Task: estimate the PBEsol result for NiCo6Ge (P-6m2) (+1.5% biaxial strain in the (0001) plane).
Answer: total magnetic moment per atom 1.17 Bohr magnetons per atom